Computed values

Compound & Space group & Theory & Result \\
\hline
Na$_2$LiGaF$_6$ & Fm$\bar{3}$m & PBEsol & volume 11 Å³/atom \\
CaPtGeH & P4/nmm & HSE06 & density of states N(E) averaged over approximately E$_F$ ± 0.2 eV 0.344 states/eV per atom \\